Calculations on Al2Sn4O11 (P-1, #2) with rVV10 (remark: doubtful) yield a mh* (harmonic average over directions) of 4.575 m₀.